InPt₇ (211) surface [Fm3̄m]
functional: r²SCAN
surface energy: 1.7 J/m²

GaTa₂ (310) surface [I4/mcm]
functional: r²SCAN
surface energy: 2.7 J/m²

BiLiSiO₄ (110) surface [Pna2₁]
functional: r²SCAN
surface energy: 0.7 J/m²

RhHoO₃ (101) surface [Pnma]
functional: r²SCAN
remark: may be polar
surface energy: 2.1 J/m²